Calculated properties

TaTi<sub>3</sub>Sb<sub>2</sub>P<sub>2</sub> (space group No. 156), at the lattice parameters of ZrTi<sub>3</sub>Sb<sub>2</sub>P<sub>2</sub>
functional: DFT (r2SCAN)
remark: without LO-TO splitting
highest-frequency Γ mode without LO–TO splitting: 394 cm^-1

Ti<sub>4</sub>Cu<sub>3</sub>Hg (space group No. 139)
functional: MACE-MPA-0 (machine-learned potential)
remark: without LO-TO splitting
highest-frequency Γ mode without LO–TO splitting: 277 cm^-1

In<sub>7</sub>P<sub>2</sub>As<sub>2</sub>Sb<sub>3</sub> (space group No. 160), under uniaxial strain of +2.4% in the [0001] direction
functional: DFT-PBEsol
remark: without LO-TO splitting
highest-frequency Γ mode without LO–TO splitting: 288 cm^-1

PdSe<sub>2</sub>Br<sub>6</sub> (space group No. 2), at p = 4 GPa
functional: rVV10
remark: without LO-TO splitting
highest-frequency Γ mode without LO–TO splitting: 263 cm^-1